Computed values

PBE0-D3(BJ)/SMD//B3LYP-D4 with no outer waters and a literature proton hydration energy gives the aqueous equilibrium [VO2(C4H6O6)(H2O)3]⁺ ⇌ [VO(C4H4O6)(OH)(H2O)2] + H2O + H⁺ (ligand, in any protonation state: L-tartrate) (remark: the same calculation in ωB97M-V/SMD missed its lab check; the method's mean absolute error on like measurements is 4.1 log units) a pK_a at 25 °C of -11.5.
r²SCAN-D4/SMD//B3LYP-D4 with 12 explicit outer waters gives the formation of neutral [Sr(C2H4NO2)(OH)(H2O)6] and H⁺ from the [Sr(C2H4NO2)(H2O)7]⁺ cation in water (ligand, in any protonation state: glycinate) (remark: the same calculation in ωB97M-V/SMD missed its lab check; the method's mean absolute error on like measurements is 2.6 log units) a pK_a at 25 °C of 6.1.
r²SCAN-D4/SMD//B3LYP-D4 with no outer waters and a literature proton hydration energy gives the acid dissociation [Y(C6H4O2)(H2O)7]⁺(aq) ⇌ [Y(C6H4O2)(OH)(H2O)5](aq) + H2O + H⁺(aq) (ligand, in any protonation state: catecholate) (remark: the same calculation in ωB97M-V/SMD missed its lab check; the method's mean absolute error on like measurements is 4.0 log units) a pK_a at 25 °C of 8.6.
DLPNO-CCSD(T)/CBS//B3LYP-D4 plus ωB97M-V/SMD solvation with no outer waters and a literature proton hydration energy predicts that the aqueous-phase deprotonation step [As(C3H3O4)(OH)2] → [As(C3H2O4)(OH)2]⁻ + H⁺ (ligand, in any protonation state: malonate) (remark: the same calculation in ωB97M-V/SMD missed its lab check; the method's mean absolute error on like measurements is 4.4 log units) has a pK_a at 25 °C of 8.0.
ωB97M-V/SMD//B3LYP-D4 with no outer waters and a literature proton hydration energy gives the aqueous-phase deprotonation step [Sn(C2H4NO2)(OH)3(H2O)] → [Sn(C2H4NO2)(OH)4]⁻ + H⁺ (ligand, in any protonation state: glycinate) (remark: this method missed its lab check; the method's mean absolute error on like measurements is 4.1 log units) a pK_a at 25 °C of 3.5 and a ΔrG° at 25 °C of 20.0 kJ mol⁻¹.